First-principles data

180° DW on (010) in o-HfO$_2$ (Pca21), tetragonal distortion pattern preserved, polar layers aligned, strain perpendicular to the polar axis of 0% along a and +3% along b by r²SCAN+rVV10 (remark: not checked against measurements; the functionals may have ended in unlike forms of the wall) -> wall energy 344.2 mJ/m²